Simulation summary

When Mn substituting for Cu (Mn_{Cu}) in tetragonal CdCuAgSiTe4 in I-4 is calculated with r2SCAN+rVV10 with HSE06 band edges (remark: further charges may be stable), the number of unpaired electrons in the +1 charge state is 5.

When N substituting for As (N_{As}) in monoclinic BiIr2Ti2As in Pm (site 1a at 0.99 0 0.51) is calculated with r2SCAN with HSE06 band edges (remark: further charges may be stable), the number of unpaired electrons in the 0 charge state is 0.00, the number of unpaired electrons in the -1 charge state is 1, the number of unpaired electrons in the -2 charge state is 0.00 and the number of unpaired electrons in the -3 charge state is 1.

When F substituting for O (F_{O}) in triclinic C28H20Br2HgN8O2 in P-1 is calculated with r2SCAN+rVV10 with HSE06 band edges (remark: further charges may be stable), the number of unpaired electrons in the +1 charge state is 0.00 and the number of unpaired electrons in the 0 charge state is 1.

We ran r2SCAN+rVV10 with HSE06 band edges on C substituting for P (C_{P}) in monoclinic Sr5P8 in C2/m (site 4i at 0.29 0 0.74) and found that its number of unpaired electrons in the +2 charge state is 1, its number of unpaired electrons in the +1 charge state is 0.00, its number of unpaired electrons in the 0 charge state is 1 and its number of unpaired electrons in the -1 charge state is 0.00.

When a native N interstitial (N_{i}) in cation-ordered wurtzite WZn3N4 is calculated with r2SCAN with HSE06 band edges (remark: further charges may be stable), the number of unpaired electrons in the +3 charge state is 0.00, the number of unpaired electrons in the +2 charge state is 1, the number of unpaired electrons in the +1 charge state is 0.00, the number of unpaired electrons in the 0 charge state is 1, the number of unpaired electrons in the -1 charge state is 0.00 and the number of unpaired electrons in the -3 charge state is 0.00.

When Ni substituting for Ga (Ni_{Ga}) in orthorhombic CaGa2O4 (calcium gallate) in Pna2_1 (site 4a at 0.15 0.24 0.35) is calculated with r2SCAN with HSE06 band edges (remark: further charges may be stable), the number of unpaired electrons in the +1 charge state is 2, the number of unpaired electrons in the 0 charge state is 3 and the number of unpaired electrons in the -1 charge state is 2.

We ran r2SCAN with HSE06 band edges on C on O's site in Li2O in Pnma (remark: further charges may be stable) and found that its number of unpaired electrons in the +4 charge state is 0.00, its number of unpaired electrons in the +2 charge state is 2, its number of unpaired electrons in the 0 charge state is 2, its number of unpaired electrons in the -1 charge state is 1 and its number of unpaired electrons in the -2 charge state is 0.00.

When Cr on Cu's site in Y3CuGeSe7 in P63 is calculated with r2SCAN with HSE06 band edges (remark: further charges may be stable), the number of unpaired electrons in the +2 charge state is 3 and the number of unpaired electrons in the +1 charge state is 4.

When a vacant Al site (Va_{Al}) in CNAS (NbAl3Ca3Si2O14) is calculated with r2SCAN with HSE06 band edges (remark: further charges may be stable), the number of unpaired electrons in the +3 charge state is 0.00, the number of unpaired electrons in the +1 charge state is 0.00, the number of unpaired electrons in the -2 charge state is 1 and the number of unpaired electrons in the -3 charge state is 0.00.

When P substituting for N (P_{N}) in orthorhombic SrSi6N8 in Imm2 (site 4c at 0.21 0 0.56) is calculated with r2SCAN with HSE06 band edges, the number of unpaired electrons in the +2 charge state is 0.00, the number of unpaired electrons in the +1 charge state is 1 and the number of unpaired electrons in the 0 charge state is 0.00.

We ran r2SCAN+rVV10 with HSE06 band edges on Co substituting for Sc (Co_{Sc}) in cubic Sc2CdSe4 in Fd-3m and found that its number of unpaired electrons in the 0 charge state is 0.00 and its number of unpaired electrons in the -1 charge state is 3.

When interstitial Bi in BiB3O6 in Pca21 is calculated with r2SCAN with HSE06 band edges, the number of unpaired electrons in the +5 charge state is 0.00, the number of unpaired electrons in the +4 charge state is 1, the number of unpaired electrons in the +3 charge state is 0.00, the number of unpaired electrons in the +1 charge state is 0.00, the number of unpaired electrons in the 0 charge state is 1 and the number of unpaired electrons in the -1 charge state is 0.00.

We ran r2SCAN with HSE06 band edges on a native Li interstitial (Li_{i}) in monoclinic Li2HfO3 (lithium hafnate) in C2/c (remark: further charges may be stable) and found that its number of unpaired electrons in the +1 charge state is 0.00 and its number of unpaired electrons in the 0 charge state is 1.

When interstitial O in UO3 in Pm-3m is calculated with r2SCAN with HSE06 band edges (remark: The perfect crystal gains by a distortion that a defect or a carrier set off in another calculation, so it is probably unstable at 0 K, and these numbers are for the undistorted form), the number of unpaired electrons in the +2 charge state is 0.00, the number of unpaired electrons in the +1 charge state is 1, the number of unpaired electrons in the 0 charge state is 0.00 and the number of unpaired electrons in the -2 charge state is 0.00.

We ran r2SCAN with HSE06 band edges on a vacant O site (Va_{O}) in tetragonal Pd2La2O5 in P4_2/m (site 2e at 0 0 0.25) (remark: further charges may be stable) and found that its number of unpaired electrons in the +2 charge state is 0.00 and its number of unpaired electrons in the +1 charge state is 1.

We ran r2SCAN with HSE06 band edges on N substituting for O (N_{O}) in monoclinic Bi2CaO4 in C2/m (site 4i at 0.18 0 0.32) and found that its number of unpaired electrons in the +3 charge state is 2, its number of unpaired electrons in the +1 charge state is 0.00, its number of unpaired electrons in the 0 charge state is 1 and its number of unpaired electrons in the -1 charge state is 0.00.

We ran r2SCAN with HSE06 band edges on a vacant Sr site (Va_{Sr}) in tetragonal AlSr2BaO4F in I4/mcm (remark: further charges may be stable) and found that its number of unpaired electrons in the -1 charge state is 1 and its number of unpaired electrons in the -2 charge state is 0.00.

We ran r2SCAN with HSE06 band edges on F substituting for O (F_{O}) in trigonal TiScSbO6 in P-31c and found that its number of unpaired electrons in the +1 charge state is 0.00, its number of unpaired electrons in the 0 charge state is 1 and its number of unpaired electrons in the -1 charge state is 0.00.

We ran r2SCAN with HSE06 band edges on Si substituting for vanadium (Si_{V}) in brannerite-type zinc metavanadate (remark: further charges may be stable) and found that its number of unpaired electrons in the +2 charge state is 1, its number of unpaired electrons in the 0 charge state is 1 and its number of unpaired electrons in the -1 charge state is 0.00.

We ran r2SCAN with HSE06 band edges on N substituting for S (N_{S}) in hexagonal SnCuTb3S7 in P6_3 (site 2b at 1/3 2/3 0.81) (remark: further charges may be stable) and found that its number of unpaired electrons in the 0 charge state is 1 and its number of unpaired electrons in the -1 charge state is 0.00.

We ran r2SCAN+rVV10 with HSE06 band edges on a vacant N site (Va_{N}) in triclinic C14H14N12O6Zn in P-1 (site 2i at 0.0 0.1 0.24) (remark: further charges may be stable) and found that its number of unpaired electrons in the 0 charge state is 1 and its number of unpaired electrons in the -1 charge state is 0.00.

When N substituting for O (N_{O}) in monoclinic S2I2O11 (iodyl disulfate) in P2_1/c (site 4e at 0.25 0.22 0.81) is calculated with r2SCAN+rVV10 with HSE06 band edges, the number of unpaired electrons in the +1 charge state is 0.00, the number of unpaired electrons in the 0 charge state is 1 and the number of unpaired electrons in the -1 charge state is 0.00.

We ran r2SCAN with HSE06 band edges on Ge substituting for P (Ge_{P}) in monoclinic LaSiP3 in P2_1/c (site 4e at 0.16 0.06 0.46) and found that its number of unpaired electrons in the +1 charge state is 0.00, its number of unpaired electrons in the 0 charge state is 1 and its number of unpaired electrons in the -1 charge state is 0.00.

We ran r2SCAN with HSE06 band edges on F substituting for Se (F_{Se}) in tetragonal Ag5PO4Se in P4/nmm and found that its number of unpaired electrons in the +1 charge state is 0.00, its number of unpaired electrons in the 0 charge state is 1 and its number of unpaired electrons in the -1 charge state is 0.00.